Simulation summary

At the PBE level, cubic INa₃S [Pm3̄m, no. 221] (input symmetry: R32, No. 155) shows an ε_∞ (isotropic average) of 3.409, a direction-averaged n(0) of 1.847 and a refractive index difference n_e − n_o of 0.000.